Computed values

formula  symmetry  system  method  volume [A^3/atom]
Ba3SrAu2O  C2/m, #12  uniaxial [010] strain of +0.5%  r2SCAN  32.1